Computed values

We ran r2SCAN+rVV10 on CuFr2Cl5 in I4mm, No. 107 and found that its mean atoms-in-molecules (AIM) basin volume for Fr is 40.4 Å3, its mean atoms-in-molecules (AIM) basin volume for Cu is 11.4 Å3 and its mean atoms-in-molecules (AIM) basin volume for Cl is 30.6 Å3.
When Al2GaZnAg in P21/m, No. 11 is calculated with DFT-r2SCAN, the mean atoms-in-molecules (AIM) basin volume for Ag is 20.9 Å3, the mean atoms-in-molecules (AIM) basin volume for Zn is 16.5 Å3, the mean atoms-in-molecules (AIM) basin volume for Ga is 19.7 Å3 and the mean atoms-in-molecules (AIM) basin volume for Al is 13.6 Å3.
When Li2RuF6 in P42/mnm is calculated with DFT-r2SCAN, the mean atoms-in-molecules (AIM) basin volume for Li is 2.9 Å3, the mean atoms-in-molecules (AIM) basin volume for Ru is 10.5 Å3 and the mean atoms-in-molecules (AIM) basin volume for F is 13.4 Å3.
We ran DFT-r2SCAN on NiAu2Sn2 in I41/amd and found that its mean atoms-in-molecules (AIM) basin volume for Ni is 12.7 Å3, its mean atoms-in-molecules (AIM) basin volume for Au is 22.1 Å3 and its mean atoms-in-molecules (AIM) basin volume for Sn is 19.6 Å3.
When Bi4Au4Ba in P42/nmc, No. 137 is calculated with r2SCAN+rVV10, the mean atoms-in-molecules (AIM) basin volume for Ba is 31.6 Å3, the mean atoms-in-molecules (AIM) basin volume for Au is 26.7 Å3 and the mean atoms-in-molecules (AIM) basin volume for Bi is 28.0 Å3.
We ran DFT-r2SCAN on Ga5Rh9Y4 in R-3m, No. 166 and found that its mean atoms-in-molecules (AIM) basin volume for Y is 15.4 Å3, its mean atoms-in-molecules (AIM) basin volume for Rh is 19.9 Å3 and its mean atoms-in-molecules (AIM) basin volume for Ga is 13.3 Å3.
We ran DFT-r2SCAN on Ga2Au3Rb in Pnma, No. 62 and found that its mean atoms-in-molecules (AIM) basin volume for Rb is 25.8 Å3, its mean atoms-in-molecules (AIM) basin volume for Au is 26.0 Å3 and its mean atoms-in-molecules (AIM) basin volume for Ga is 14.7 Å3.
When AuAg2Y3 in P4/mmm, No. 123 is calculated with DFT-r2SCAN, the mean atoms-in-molecules (AIM) basin volume for Y is 16.6 Å3, the mean atoms-in-molecules (AIM) basin volume for Ag is 30.0 Å3 and the mean atoms-in-molecules (AIM) basin volume for Au is 31.4 Å3.
We ran DFT-r2SCAN on CuBaSi in P213, No. 198 and found that its mean atoms-in-molecules (AIM) basin volume for Ba is 27.4 Å3, its mean atoms-in-molecules (AIM) basin volume for Cu is 19.7 Å3 and its mean atoms-in-molecules (AIM) basin volume for Si is 25.3 Å3.
When AlGaCo2Fe2Ti2 in P-4m2, No. 115 is calculated with DFT-r2SCAN, the mean atoms-in-molecules (AIM) basin volume for Ti is 8.9 Å3, the mean atoms-in-molecules (AIM) basin volume for Fe is 14.6 Å3, the mean atoms-in-molecules (AIM) basin volume for Co is 15.2 Å3, the mean atoms-in-molecules (AIM) basin volume for Ga is 12.5 Å3 and the mean atoms-in-molecules (AIM) basin volume for Al is 5.6 Å3.
When PdHg2AgF8 in P2/m, No. 10 is calculated with DFT-r2SCAN, the mean atoms-in-molecules (AIM) basin volume for Ag is 19.9 Å3, the mean atoms-in-molecules (AIM) basin volume for Hg is 18.8 Å3, the mean atoms-in-molecules (AIM) basin volume for Pd is 12.6 Å3 and the mean atoms-in-molecules (AIM) basin volume for F is 14.0 Å3.
When Ag4Au4Bi in I4/mmm is calculated with DFT-r2SCAN, the mean atoms-in-molecules (AIM) basin volume for Ag is 17.0 Å3, the mean atoms-in-molecules (AIM) basin volume for Au is 19.7 Å3 and the mean atoms-in-molecules (AIM) basin volume for Bi is 22.1 Å3.
When Au5Ca6As in Immm, No. 71 is calculated with DFT-r2SCAN, the mean atoms-in-molecules (AIM) basin volume for Ca is 13.8 Å3, the mean atoms-in-molecules (AIM) basin volume for Au is 32.9 Å3 and the mean atoms-in-molecules (AIM) basin volume for As is 34.8 Å3.
We ran DFT-r2SCAN on EuYIn2 in P4/mmm and found that its mean atoms-in-molecules (AIM) basin volume for Eu is 22.8 Å3, its mean atoms-in-molecules (AIM) basin volume for Y is 18.7 Å3 and its mean atoms-in-molecules (AIM) basin volume for In is 35.9 Å3.
When MoRb2O2S2 in C2/c, No. 15 is calculated with r2SCAN+rVV10, the mean atoms-in-molecules (AIM) basin volume for Rb is 26.8 Å3, the mean atoms-in-molecules (AIM) basin volume for Mo is 12.6 Å3, the mean atoms-in-molecules (AIM) basin volume for O is 17.8 Å3 and the mean atoms-in-molecules (AIM) basin volume for S is 35.0 Å3.
When Ga4IrNiSr2 in Amm2, No. 38 is calculated with DFT-r2SCAN, the mean atoms-in-molecules (AIM) basin volume for Sr is 19.7 Å3, the mean atoms-in-molecules (AIM) basin volume for Ni is 17.5 Å3, the mean atoms-in-molecules (AIM) basin volume for Ir is 26.1 Å3 and the mean atoms-in-molecules (AIM) basin volume for Ga is 20.8 Å3.